Computed values

crystal  space group  functional  remark  result  experiment
FeClO2  P2/c  r2SCAN+U  -  mean electron effective mass 2.40 electron masses  -
SrCa$_{2}$Ni$_{2}$  #15  r2SCAN meta-GGA  -  volume 27.9 Å³ per atom  -
Y$_{2}$Fe$_{14}$B  #136  r2SCAN meta-GGA  -  magnetisation 1.69 T; spin polarisation at Fermi level -6 %  saturation magnetisation 1.44 T (298 K)
tantalum pentoxide  #12  r2SCAN meta-GGA  -  elastic constant (C44) 21.4 GPa; elastic constant (C55) 53.4 GPa; elastic constant (C66) 39.4 GPa; elastic constant (C15) 74.9 GPa; elastic constant (C25) 18.8 GPa; elastic constant (C35) 55.7 GPa  -
Sr2Pt4ZnSb3  P-4m2  r2SCAN meta-GGA  -  reflectance (450 nm) 47 %; reflectance (550 nm) 51 %; reflectance (633 nm) 51 %; reflectance (650 nm) 51 %  -
Cs$_{3}$Cr$_{2}$I$_{9}$  #167  r2SCAN+U+rVV10  -  electron mass (in the ab plane) 11 m_e; electron mass (along c) 7.5 m_e  -
Ni5SiS2  I4/mmm  r2SCAN+rVV10  -  absorption of a small sphere in water (400 to 700 nm) 20 μm²/μm³; absorption of a small sphere in water (700 to 1350 nm) 3.8 μm²/μm³  -
CoPd6Cu5  Immm  r2SCAN meta-GGA  -  resistivity times mean free path along worst axis 16.8 ×10⁻¹⁶ Ω m²; spin polarisation of current 62 %  -
Ni$_{2}$Cu$_{3}$In  #191  r2SCAN meta-GGA  metallic, and in good metals electrons carry most of the heat  bulk over shear modulus 2.54; longitudinal sound speed 5.06 km/s; transverse sound speed 2.57 km/s; mean sound speed 2.88 km/s; Debye temperature 363 K; minimum lattice thermal conductivity 1.0 W/(m K)  -
Ca$_{2}$NiZn$_{2}$P$_{3}$  #194  r2SCAN meta-GGA  -  nearest neighbours (Ni–P) 2.27 Å; nearest neighbours (Zn–P) 2.39 Å; nearest neighbours (Ca–P) 2.91 Å  -
C$_{8}$H$_{14}$ClN$_{3}$O$_{4}$  #2  r2SCAN+rVV10  -  mean Bader charge (C) 0.74 e; mean Bader charge (H) 0.17 e; mean Bader charge (O) -1.09 e; mean Bader charge (N) -1.07 e; mean Bader charge (Cl) -0.75 e  -
ThTc$_{2}$  #194  r2SCAN meta-GGA  -  permittivity at 633 nm (ε1) -5.7; permittivity at 633 nm (ε2) 38  -
K3Np2TiS6  C2/m  r2SCAN meta-GGA  -  volume 25.5 Å³ per atom  -
FeTi4Te8  C2/m  r2SCAN+rVV10  metallic, and in good metals electrons carry most of the heat  bulk over shear modulus 1.52; longitudinal sound speed 3.66 km/s; transverse sound speed 2.17 km/s; mean sound speed 2.40 km/s; Debye temperature 244 K; minimum lattice thermal conductivity 0.52 W/(m K)  -
Co$_{3}$(N$_{2}$H$_{4}$)$_{2}$(N$_{3}$)$_{6}$  #14  r2SCAN meta-GGA  -  mean Bader basin volume (Co) 9.4 Å³; mean Bader basin volume (N) 13.2 Å³; mean Bader basin volume (H) 3.3 Å³  -
Mn4NiAl5  P4/mmm  r2SCAN meta-GGA  -  nearest neighbours (Ni–Al) 2.48 Å; nearest neighbours (Mn–Al) 2.65 Å  -